Calculated properties

According to PBE+D3(BJ), intermetallic Ag2In in Amm2 (remark: doubtful: it includes the strain energy of another functional's geometry) has a ΔE_f of 0.0 eV/atom.
At the PBE level, ordered NiS0.5Se0.5 in R-3m shows a ΔE_f of -0.2 eV/atom.
At the PBEsol level, copper arsenide (CuAs2) in Pnnm (remark: doubtful: it includes the strain energy of another functional's geometry) shows a ΔE_f of 0.1 eV/atom.
At the PET-MAD-S 1.6 (machine-learned potential) level, intermetallic LiAg5Sn2 in Pm shows a ΔE_f of -0.1 eV/atom.
According to vdW-DF-cx, intermetallic NiAgCuIn in Pmmm has a ΔE_f of 0.1 eV/atom.
According to PBEsol, strontium lanthanum niobium oxide (Sr2LaNbO6) in P4/mmm (remark: doubtful: it includes the strain energy of another functional's geometry) has a ΔE_f of -2.7 eV/atom.
At the MACE-MPA-0+D3(BJ) (machine-learned potential) level, Al2TeO6 in P42/mnm shows a ΔE_f of -2.4 eV/atom.
At the LDA level, SnGeSb4S8 in R-3m (remark: doubtful: it includes the strain energy of another functional's geometry) shows a ΔE_f of -0.3 eV/atom.
According to PBEsol, NbVCN in P3m1 has a ΔE_f of -0.8 eV/atom.
According to PBEsol, indium scandium aluminum nitride (InSc2Al3N6) in Amm2 has a ΔE_f of -1.2 eV/atom.
According to r2SCAN, LuTaO4 in P-4m2 (remark: doubtful: it includes the strain energy of another functional's geometry) has a ΔE_f of -3.3 eV/atom.
According to optB88-vdW, hafnium ruthenium vanadium oxide (HfRu2VO8) in P-4m2 (remark: doubtful: it includes the strain energy of another functional's geometry) has a ΔE_f of -2.2 eV/atom.
At the MACE-MPA-0 (machine-learned potential) level, strontium lead scandium oxide (SrPbSc4O8) in Amm2 shows a ΔE_f of -3.2 eV/atom.
According to PET-OMat-S (machine-learned potential), cadmium mercury beryllium sulfide (CdHgBe2S4) in P3m1 has a ΔE_f of -0.6 eV/atom.
According to SevenNet-0 (machine-learned potential), Cu3Au-type Ir3Ta has a ΔE_f of -0.7 eV/atom.
At the PET-OMat-S (machine-learned potential) level, SnSi2 in P6/mmm shows a ΔE_f of 0.4 eV/atom.
According to r2SCAN, ordered InP0.375As0.625 in P2 has a ΔE_f of -0.4 eV/atom.
At the PBEsol level, intermetallic In3Sr in P63/mmc shows a ΔE_f of -0.4 eV/atom.
According to LDA, Pt6GeSi2 in P31m (remark: doubtful: it includes the strain energy of another functional's geometry) has a ΔE_f of -0.5 eV/atom.
According to PET-OMat-S (machine-learned potential), VNa3As2Cl2 in Fmm2 has a ΔE_f of -0.8 eV/atom.
At the r2SCAN level, TiV3O6 in R3 (remark: doubtful: it includes the strain energy of another functional's geometry) shows a ΔE_f of -2.8 eV/atom.
According to LDA, PbGeS3 in Cm has a ΔE_f of -0.3 eV/atom.
At the SevenNet-l3i5 (machine-learned potential) level, Al2InGaO6 in R3 shows a ΔE_f of -2.3 eV/atom.
At the LDA level, Ga2ScBAs4 in Pm (remark: doubtful: it includes the strain energy of another functional's geometry) shows a ΔE_f of -0.1 eV/atom.
According to PET-OMAD-S (machine-learned potential), titanium cadmium silicide (Ti2CdSi) in Imma has a ΔE_f of -0.3 eV/atom.
At the PBE level, scandium niobium oxide (ScNbO4) in P21 shows a ΔE_f of -3.1 eV/atom.
According to SevenNet-0 (machine-learned potential), tungsten zirconium titanium silicide (WZr2TiSi4) in Pm has a ΔE_f of -0.7 eV/atom.
At the PET-OMAD-S (machine-learned potential) level, ordered TiSi0.75Ge0.25 in P2/m shows a ΔE_f of -0.6 eV/atom.
At the PBE level, intermetallic Hf4PtMg in C2/m shows a ΔE_f of -0.3 eV/atom.
At the r2SCAN level, strontium zirconium lead oxide (Sr2ZrPbO6) in P4/mmm shows a ΔE_f of -2.7 eV/atom.
According to r2SCAN, aluminum gallium arsenide (Al5GaAs6) in P31m has a ΔE_f of -0.6 eV/atom.
According to MACE-MPA-0 (machine-learned potential), barium indium oxide (Ba3In2O6) in I4/mmm has a ΔE_f of -2.3 eV/atom.